Calculated properties

1. (001)-oriented AgIn3Sb2Te2 surface (P-4m2): the study of adsorption in HSE06 (starting from r2SCAN+rVV10's structures) HSE06-calculated sulfur adsorption energy ΔE_S 0.88 eV
2. (10-10)-oriented hexagonal Cu3As surface (P6_3cm): the study of adsorption in HSE06 (starting from r2SCAN's structures) HSE06-calculated sulfur adsorption energy ΔE_S -0.61 eV